With transition-state theory on PBE0-D3(BJ)//ωB97M-V, we obtain for the gas-phase reaction NiCl2 + H2 → NiHCl + HCl (remark: not checked against measurements; the saddle lies below the separated products; oxidative addition wasn't searched) a log10 of the rate per molecule in s⁻¹ under 100 Pa of the co-reactant (200 °C) of -5.9, a log10 of the rate per molecule in s⁻¹ under 100 Pa of the co-reactant (300 °C) of -3.8 and a log10 of the rate per molecule in s⁻¹ under 100 Pa of the co-reactant (400 °C) of -2.4.
Calculations on the aqueous equilibrium [Co(H2O)6]²⁺ + C3H3N2⁻ ⇌ [Co(C3H4N2)(OH)(H2O)4]⁺ + H2O (ligand, in any protonation state: pyrazole) with ωB97M-V/C-PCM//B3LYP-D4 with no outer waters (remark: the same calculation in ωB97M-V/SMD missed its lab check) yield a log10 of the binding constant at 25 °C of 15.5.
With r2SCAN, we obtain for the (N_i + As_Si) complex in 4H-SiC (4H polytype, charge 0, on the Si site with 4 C at 1.89 to 1.90 Å, atom: N with 1 C at 1.42 Å and 3 Si at 1.65 to 2.02 Å, part of the defect) a Bader charge of N (ground state) of -1.90 e.
Calculations on an isolated [100] wire in vacuum, 1.19 nm in diameter, of NiSi (Pnma) (48 atoms per repeat, as Ni24Si24, 300 K, current along the wire) with RPBE on rescaled r2SCAN geometries (remark: not checked against measurements) yield a ballistic conductance of 4.42 G₀, a ballistic conductance per cross-sectional area of 0.297 ×10¹⁵ S/m², a ratio to the bulk's ballistic conductance per area of 0.467 and a ratio to the bulk's conductivity (at the same constant relaxation time) of 0.192.
Calculations on a Ga_i center in β-Ga2O3 (charge +2, spin 1/2, about Cs symmetry, nucleus: O with 4 Ga at 1.90 to 2.17 Å, 2.93 Å from the atom with the most spin) with r2SCAN on HSE06 geometries (remark: this charge is never the stable one; in a test radical the isotropic part was over 25% off the all-electron value) yield an isotropic ¹⁷O hyperfine coupling a of -78.3 MHz and an axial ¹⁷O hyperfine coupling b (A∥ = a + 2b) of -9.64 MHz.
With transition-state theory on r2SCAN+rVV10, we obtain for the reaction O-H* + WF6 → O-WF5* + HF on amorphous HfO2 with 6.7 OH per nm² (1.19 nm² cell, gas at 10 Pa) (remark: this method missed its lab check on sticking probabilities; a higher saddle may lie on the way; a lower path may exist; includes a rearrangement of the surface; one patch of a glass that a learned potential made) a log10 of the net rate per site in s⁻¹, ignoring competing reactions (150 °C) of -0.6, a log10 of the net rate per site in s⁻¹, ignoring competing reactions (250 °C) of 2.0, a log10 of the net rate per site in s⁻¹, ignoring competing reactions (350 °C) of 3.6 and a log10 of the net rate per site in s⁻¹, ignoring competing reactions (450 °C) of 4.0.
With transition-state theory on r2SCAN+rVV10 (no better than guessing on published processes), we obtain for the initial uptake of bis(ethylcyclopentadienyl)ruthenium after the inhibitor acetylacetone (enol) (100 Pa; a full layer wherever it stays) on Cu2O(100) representing native copper oxide (bridging OH density 5.6 nm⁻²) versus methyl-functionalized a-SiO2 representing SiOCH (Si-CH3 density 2.8 nm⁻², OH density 1.4 nm⁻²) (precursor at 10 Pa) (remark: this method missed its lab check on sticking probabilities; first steps on ideal surfaces, not a film's selectivity; one patch of a glass that a learned potential made; the slab may have a lower form; this approach missed its lab check on selectivity; uptake on SiOCH may be too high; uptake on oxidised Cu may be too low) a log10 of the uptake rate on oxidised Cu over that on SiOCH (250 °C) of -12.0 and a log10 of the uptake rate on oxidised Cu over that on SiOCH (350 °C) of -10.2.
Calculations on MoFCl⁻ formation by electron attachment to gas-phase MoOFCl with loss of a neutral oxygen atom with B2GP-PLYP-D3(BJ)//ωB97X-D3(BJ) (remark: not checked against measurements) yield a thermochemical threshold energy at 0 K of 5.04 eV.
With harmonic transition-state theory on rev-vdW-DF2, we obtain for CH2NC_ad → CHNC_ad + H_ad on the (010) facet of ScSi terminated by both Sc and Si (axis lengths c < a < b) (remark: this method missed its lab check on barriers; the program warned about an electronic state) a log10 of the backward rate constant in s⁻¹ (300 °C, per site at unit coverages) of 6.2.
With r2SCAN+rVV10, we obtain for an iridium adatom on rhodium (100) (remark: this method missed its lab check on barriers; the program warned about an electronic state; functionals disagree on its spin) a hopping diffusion barrier in the easiest direction of 1.188 eV and a barrier for exchange with a surface atom of 0.918 eV.
Calculations on a shorted metal-ferroelectric-metal structure of Pca2_1 Hf0.5Zr0.5O2(001) with W(110) as top and bottom electrodes (8 cation planes thick, ordered alloy, bcc W strained to fit the film, abrupt single-domain model, polarization counted from cubic fluorite, with 1/2 O added for each outermost cation at its top interface, polarized away from the top interface) with RPBE on r2SCAN+rVV10 geometries (remark: not checked against measurements) yield an out-of-plane electric field in the film (negative if it opposes the polarization) of 1.1 MV/cm.
With HSE06, we obtain for an O atom (bonded to 3 Al at 1.76 to 1.89 Å; 2.7 Å from the defect's centre; 2.4 Å into the amorphous Al2O3 from the interface) at an O vacancy (charge +2; 2.0 Å into the amorphous Al2O3 from the interface) in a stack of amorphous Al2O3 on amorphous InGaZnO4 (remark: one small model of the interface; includes a wider rearrangement of the stack) an intrinsic-atomic-orbital (IAO) charge of O (ground state) of -0.90 e.
With r2SCAN-D4//ωB97X-D3(BJ), we obtain for the gas-phase dissociative electron attachment e⁻ + YO(OH) → YO⁻ + OH (remark: not checked against measurements) a thermochemical threshold energy at 0 K of 3.46 eV.
With PBEsol ΔSCF on HSE06 geometries, we obtain for an N atom (bonded to 1 Si at 1.75 Å and 3 Ga at 1.93 to 2.02 Å; 0.8 Å into the Al0.25Ga0.75N from the interface at the N face (000-1) of Al0.25Ga0.75N) in a stack of slab of Al0.25Ga0.75N with Si3N4-covered polar faces (remark: atoms' shifts narrowly missed their lab check; one small model of the interface) a core-level N 1s binding-energy shift (relative to the mean line inside the Al0.25Ga0.75N) of 0.59 eV, an initial-state part of the N 1s shift (relative to the mean line inside the Al0.25Ga0.75N) of 0.52 eV and a final-state (screening) part of the N 1s shift (relative to the mean line inside the Al0.25Ga0.75N) of 0.07 eV.
Calculations on hcp-Zr symmetric tilt GB, GB plane (20-25), tilt axis [1-210] with RPBE (remark: not checked against measurements; the work of separation may be too high; may depend on the cell's size) yield a work of separation of 2.74 J/m².
Calculations on polar orthorhombic (Pca21) HfO2 with Lu on 12.5% of the cation sites and compensating vacancies on 3.12% of the O sites (stress-free, one quasi-random Hf28Lu4O62 cell, single domain, axis 1 the long one and 3 along the polarization as counted from fluorite) with r2SCAN (remark: not checked against measurements) yield a piezoelectric constant d33 of -0.6 pm/V, a piezoelectric constant d31 of 0.0 pm/V, a piezoelectric constant d32 of -2.4 pm/V, a piezoelectric constant d15 of 1.6 pm/V, a piezoelectric constant d24 of 8.1 pm/V and a piezoelectric constant d33,f of a clamped film (along c) of -1.41 pm/V.
With HISS, we obtain for an O vacancy in amorphous In-Ga-Zn oxide (In:Ga:Zn = 10:1:1) (177-atom sample no. 7) (remark: a learned potential made the glass; not checked against measurements; the highest saddle's energy is only estimated; corrected for the glass's own relaxation) a long-range migration barrier from the deepest site (charge +2) of 1.30 eV.
Calculations on an O atom (bonded to 1 Ga and 3 Zn; 3.59 Å from the defect) at an O vacancy (charge +2; the missing O was bonded to 2 In and 1 Ga; nearest metals In at 2.1 Å, In at 2.5 Å, Ga at 2.6 Å, Ga at 3.2 Å and Zn at 3.6 Å) in a-InGaZnO4 at a low density of 5.53 g/cm³ with LAK on r2SCAN geometries (remark: such values missed their lab check; a learned potential made the glass; includes a lasting rearrangement of the glass) yield a quadrupole coupling C_Q of ¹⁷O of 2.47 MHz.
Calculations on the removal of one fluorine atom from an isolated WF2Cl4 molecule to leave WFCl4 with r2SCAN-D4//ωB97X-D3(BJ) (remark: not checked against measurements) yield a bond dissociation energy at 0 K of 4.30 eV.
With HSE06, we obtain for a V_Si center in Si (in its lowest form at each charge) a relaxation volume (charge +1, Fermi level at the valence band top) of -9.4 Å³, a relaxation volume (charge +1, Fermi level at the conduction band bottom) of -12.3 Å³, a slope of the formation energy with tensile biaxial strain in the (001) plane (charge +1, Fermi level at the valence band top, minimum over orientations) of 40 meV/%, a slope of the formation energy with tensile biaxial strain in the (001) plane (charge +1, Fermi level at the valence band top, maximum over orientations) of 138 meV/%, a slope of the formation energy with tensile strain under uniaxial stress along [110] (charge +1, Fermi level at the valence band top, minimum over orientations) of -3 meV/% and a slope of the formation energy with tensile strain under uniaxial stress along [110] (charge +1, Fermi level at the valence band top, maximum over orientations) of 115 meV/%.
Calculations on a C atom (bonded to 3 H and C; one of 2 alike) of intact adsorbed iPrOH on clean Mo(110) (coverage 0.89 per nm²) with RPBE ΔSCF on r2SCAN+rVV10 geometries (remark: not checked against measurements; the hole is probably overscreened in this small cell) yield a core-level C 1s binding-energy shift (relative to C bonded to 3 H and C in gaseous iPrOH, after adding the adsorbate-free surface's work function) of -0.52 eV.
With PBEsol, we obtain for wurtzite-structure GaN with 6.25% anion-site occupancy by oxygen and 2.08% charge-compensating metal-site vacancies (stress-free, Ga47N45O3 cell, uniform polarization reversal through the layered hexagonal structure) (remark: not checked against measurements) a switching barrier of 429.2 meV per formula unit and an energy of the reversed state relative to the start, with the dopants left in place of -0.1 meV per formula unit.
With r2SCAN+rVV10, we obtain for a Si dangling bond (backed by three Si) near the interface of SiO2 on Si0.75Ge0.25(001) strained to Si (0.8 Å into the Si0.75Ge0.25 from interface 2, total charge 0, reaction: Si• + H2O → Si-OH + H) (remark: one path at one site in one model; the bonds that change differ from those named; the released atom ends up bonded, not free; the reactants have a lower arrangement; not checked against measurements) an energy of the initial state relative to the neutral dangling bond alone and H2O in the gas of -0.30 eV.
Calculations on a free pair of neutral boron and krypton atoms (lowest electronic state found, classical scattering by the repulsive part of the potential, Kr striking B at rest, by laboratory energy) with scalar-relativistic r2SCAN (remark: not checked against measurements) yield a nuclear stopping cross section (at 875 eV) of 447 eV Å², a nuclear stopping cross section (at 2626 eV) of 698 eV Å², a nuclear stopping cross section (at 8752 eV) of 1010 eV Å² and a nuclear stopping cross section (at 26256 eV) of 1210 eV Å².